Simulation summary

rev-vdW-DF2 predicts that NH-precovered Mo(110) (10.7 NH per nm²) with adsorbed MoO$_2$F$_2$ (1.12 nm² cell) (remark: the layer rearranges into a higher form than its reference, and a lower one may exist) has a shortest Mo(adsorbate)–Mo(surface) bond length of 2.62 Å, a shortest interfacial O–Mo bond, adsorbate O to surface Mo of 2.08 Å, a length of the longest Mo-F bond within the adsorbed species of 1.95 Å and a length of the longest Mo-O bond within the adsorbed species of 2.08 Å.